{"compound": "Pt-Pd-Ni compound Pt2PdNi3", "space_group": "P3m1, #156", "method": "EAM (force field)", "remark": "without LO-TO splitting", "top zone-centre optical mode [cm-1]": 276}
{"compound": "MoTi4N5 (molybdenum titanium nitride)", "space_group": "I4/mmm, #139", "method": "SevenNet-0 (machine-learned potential)", "remark": "without LO-TO splitting", "top zone-centre optical mode [cm-1]": 526}
{"compound": "Ca2AuP", "space_group": "R3m", "method": "N12", "remark": "without LO-TO splitting", "top zone-centre optical mode [cm-1]": 262}
{"compound": "Ti-Cu-Ni-Al compound TiCuNi3Al", "space_group": "Amm2, #38", "method": "MACE-MPA-0 (machine-learned potential)", "remark": "without LO-TO splitting", "top zone-centre optical mode [cm-1]": 328}
{"compound": "Fe-Pt-Pd-Ni compound FePtPdNi5", "space_group": "P4/mmm, #123", "method": "EAM (force field)", "remark": "without LO-TO splitting", "top zone-centre optical mode [cm-1]": 294}
{"compound": "Pu-Co compound PuCo2", "space_group": "Fd-3m, #227", "method": "DFT-PBEsol", "remark": "doubtful; without LO-TO splitting", "top zone-centre optical mode [cm-1]": 288}
{"compound": "RbZn4As3 (rubidium zinc arsenide)", "space_group": "P4/mmm, #123", "system": "-0.5% biaxial strain in the (001) plane", "method": "MACE-MPA-0 (machine-learned potential)", "remark": "without LO-TO splitting", "top zone-centre optical mode [cm-1]": 210}
{"compound": "Mo-Pt compound Mo3Pt5", "space_group": "P4/mmm, #123", "method": "PET-OMat-S (machine-learned potential)", "remark": "without LO-TO splitting", "top zone-centre optical mode [cm-1]": 222}
{"compound": "LaPtGaN (lanthanum platinum gallium nitride)", "space_group": "P4/nmm, #129", "method": "PET-OMat-S (machine-learned potential)", "remark": "without LO-TO splitting", "top zone-centre optical mode [cm-1]": 571}
{"compound": "Ag-Co compound Ag3Co5", "space_group": "Pmm2, #25", "method": "MACE-MPA-0 (machine-learned potential)", "remark": "without LO-TO splitting", "top zone-centre optical mode [cm-1]": 224}
{"compound": "HfPt3Zn2", "space_group": "P4/mmm", "method": "PET-MAD-S 1.6 (machine-learned potential)", "remark": "doubtful: it relaxed to a cell whose proportions differ from the given one's by over 8%; without LO-TO splitting", "top zone-centre optical mode [cm-1]": 193}
{"compound": "GeC", "space_group": "P6_3/mmc, #194", "method": "GFN1-xTB (tight binding)", "remark": "doubtful: it relaxed to a cell whose proportions differ from the given one's by over 8%; without LO-TO splitting", "top zone-centre optical mode [cm-1]": 808}